r2SCAN run on Mn3NbZn8 (P3m1), at 5 GPa finished: volume change = -4.462 %